We ran r2SCAN on orthorhombic Ti4CoN2 [No. 63] and found that its logarithmic volume derivative of the magnetic moment is 5.26 and its K is 215 GPa. We ran HSE06 on monoclinic UO2(SeO3) [No. 11] and found that its calculated electronic band gap is 4.1 eV.